trigonal Zr5Te6 (P-3m1) by vdW-DF3-opt2 => density of states N(E) averaged over approximately EF ± 0.4 eV 0.631 states/eV per atom
tetragonal LiPdH (P4/mmm), neutral interstitial O atom, 48-atom cell by LDA => density of states N(E) averaged over approximately EF ± 0.4 eV 0.144 states/eV per atom
HfZrTi2As2 (Cmcm) by r²SCAN => density of states N(E) averaged over approximately EF ± 0.4 eV 0.533 states/eV per atom, Hill shear modulus 76.57 GPa, Hill Young's modulus EH 195.9 GPa, enthalpy of mixing ΔH_mix from the I4/mmm end members ZrTiAs and HfTiAs 0.951 meV/atom, Poisson's ratio (Voigt–Reuss–Hill average) 0.280, longitudinal acoustic velocity (polycrystalline average) 5.535 km s⁻¹
Y6Al2N (Fm-3m), neutral H interstitial, 36-atom cell by LDA => density of states N(E) averaged over approximately EF ± 0.4 eV 0.776 states/eV per atom
hexagonal La5CuBi3 (P6_3/mcm), Ag-on-Cu substitution, 1 in 4 by GAM => density of states N(E) averaged over approximately EF ± 0.4 eV 1.403 states/eV per atom
monoclinic Na3B20 (P2/m), F-on-B substitution (site 2 of 6), 1 in 40 by LDA => density of states N(E) averaged over approximately EF ± 0.4 eV 0.086 states/eV per atom
trigonal ZrWMo2S8 (P3m1), neutral Mo vacancy defect (site 1 of 2), 36-atom cell by OFR2 (remark: doubtful: the cells may differ in a second way, such as a distortion that only some of them made, so their differences needn't come from the stated change) => density of states N(E) averaged over approximately EF ± 0.4 eV 0.184 states/eV per atom
CaRhGe2 (C2/m), Cu substituting for Rh, 1 in 8 by r²SCAN => density of states N(E) averaged over approximately EF ± 0.4 eV 0.439 states/eV per atom
TiSi3TaC5 (P3m1), W substituting for Ta, 1 in 4 by r²SCAN => density of states N(E) averaged over approximately EF ± 0.4 eV 0.173 states/eV per atom
monoclinic Sc3As2S (C2/m) by r2SCAN+SOC => density of states N(E) averaged over approximately EF ± 0.4 eV 0.317 states/eV per atom
monoclinic ordered Hf0.75Ti0.25Se2 (P2/m) by rVV10 => density of states N(E) averaged over approximately EF ± 0.4 eV 0.209 states/eV per atom
monoclinic CaNi4Au8 (C2/m), neutral Ca-on-Ni antisite defect, 26-atom cell by r²SCAN => density of states N(E) averaged over approximately EF ± 0.4 eV 0.634 states/eV per atom
trigonal Rh2Ga2Ge (P-3m1) by r²SCAN => density of states N(E) averaged over approximately EF ± 0.4 eV 0.481 states/eV per atom
orthorhombic Mn3FeP2 (Pmc2_1), neutral P vacancy defect (site 1 of 2), 24-atom cell by GGA-PBEsol (remark: doubtful) => density of states N(E) averaged over approximately EF ± 0.4 eV 0.866 states/eV per atom, spin polarisation in the vicinity of the Fermi level 5.87 %, total spin moment per cell 3.297 Bohr magnetons, maximum atom-resolved spin moment 2.834 Bohr magnetons
orthorhombic Y5Ni2Sn (Fmmm), neutral Y vacancy defect (14-fold site), 32-atom cell by HSE => density of states N(E) averaged over approximately EF ± 0.4 eV 0.782 states/eV per atom
trigonal TaW4MoN6 (P3m1) by SCAN+rVV10 => density of states N(E) averaged over approximately EF ± 0.4 eV 0.642 states/eV per atom
monoclinic ordered TiTa0.25Nb0.75C2 (C2/m), neutral Nb-on-Ti antisite defect (site 2 of 2), 48-atom cell by GGA-PBEsol => density of states N(E) averaged over approximately EF ± 0.4 eV 0.309 states/eV per atom
triclinic In4Al4S7I (P1), middle pair by r²SCAN => density of states N(E) averaged over approximately EF ± 0.4 eV 0.080 states/eV per atom
monoclinic La2Pt3Zn2 (P2_1/m), neutral La interstitial, 28-atom cell by HSE => density of states N(E) averaged over approximately EF ± 0.4 eV 0.428 states/eV per atom
Mg4NiZn (Fmmm), Ag substituting for Mg (site 2 of 2), 1 in 16 by HSE => density of states N(E) averaged over approximately EF ± 0.4 eV 0.330 states/eV per atom
NbWV2S8 (Imm2) by HSE06+D3(BJ) (remark: doubtful: the cell isn't fully relaxed) => density of states N(E) averaged over approximately EF ± 0.4 eV 0.178 states/eV per atom, spin polarisation in the vicinity of the Fermi level 5.05 %, maximum atom-resolved spin moment 1.047 Bohr magnetons
orthorhombic LaTiMnB2 (F222) by GGA-PBEsol => density of states N(E) averaged over approximately EF ± 0.4 eV 0.922 states/eV per atom, spin polarisation in the vicinity of the Fermi level -2.58 %, maximum atom-resolved spin moment 1.244 Bohr magnetons, enthalpy of mixing ΔH_mix from the I4/mmm end members LaMn2B2 and LaTi2B2 56.44 meV/atom
tetragonal CaCu4As2 (P4_2/mnm) by r²SCAN => density of states N(E) averaged over approximately EF ± 0.4 eV 0.202 states/eV per atom
tetragonal Ta4N5 (I4/m) by vdW-DF-C09 => density of states N(E) averaged over approximately EF ± 0.4 eV 0.192 states/eV per atom
tetragonal Mg2Rh5CoB2 (P4/mbm), Zn-on-Mg substitution, 1 in 8 by LDA => density of states N(E) averaged over approximately EF ± 0.4 eV 0.622 states/eV per atom, spin polarisation in the vicinity of the Fermi level -33.98 %, total spin moment per cell 10.59 Bohr magnetons, maximum atom-resolved spin moment 1.911 Bohr magnetons
monoclinic ordered Hf1.5Zr0.5CN (C2/m), neutral Hf vacancy defect (next to 2 C and 4 N), 32-atom cell by GGA-PBEsol => density of states N(E) averaged over approximately EF ± 0.4 eV 0.173 states/eV per atom
tetragonal Ir3Rh2 (I4/mmm), neutral Ir vacancy defect (next to 8 Ir and 4 Rh), 25-atom cell by optB88-vdW => density of states N(E) averaged over approximately EF ± 0.4 eV 1.128 states/eV per atom
BaRh6Ge4 (P-6m2), neutral N interstitial, 33-atom cell by r2SCAN+SOC => density of states N(E) averaged over approximately EF ± 0.4 eV 0.388 states/eV per atom
cubic BaIrGe (P2_13), Cs-on-Ba substitution, 1 in 8 by HSE => density of states N(E) averaged over approximately EF ± 0.4 eV 0.480 states/eV per atom
hexagonal aluminium diboride (AlB2) (P6/mmm), Au-on-Al substitution, 1 in 24 by HSEsol+SOC => density of states N(E) averaged over approximately EF ± 0.4 eV 0.117 states/eV per atom
orthorhombic Ti2NbAl3 (Cmmm) by AM05 => density of states N(E) averaged over approximately EF ± 0.4 eV 0.708 states/eV per atom
tetragonal PdCuZn2 (P4/mmm), Pt-on-Pd substitution, 1 in 8 by LDA => density of states N(E) averaged over approximately EF ± 0.4 eV 0.324 states/eV per atom